Computed values

- In3GaSe3S (P3m1), -1.5% biaxial strain in the (0001) plane: PBE+D3(BJ) strain component in the direction normal to (0001) 0.910 %
- CdZnAsI (R3m), -2% biaxial strain in the (0001) plane: PBEsol strain component in the direction normal to (0001) 1.443 %
- Mn2SbPSe6 (R3), +2.4% biaxial strain in the (0001) plane: rVV10 strain component in the direction normal to (0001) -2.380 %
- trigonal K2NaCl3 (P-3m1), -0.75% (0001) biaxial strain: PBEsol strain component in the direction normal to (0001) 0.723 %
- hexagonal La3AgSiS7 (P6_3), -1.5% (0001) biaxial strain: PBE strain component in the direction normal to (0001) 1.346 %
- rhombohedral ZnSnO3 (R32), +2.4% (0001) biaxial strain: PBE strain component in the direction normal to (0001) -1.876 %
- trigonal ordered Sc0.25In0.75N (P3m1), -1.6% (0001) biaxial strain: PBEsol strain component in the direction normal to (0001) 1.554 %
- trigonal WMo2CrN4 (P3m1), -0.5% (0001) biaxial strain: PBE (remark: doubtful) strain component in the direction normal to (0001) 0.271 %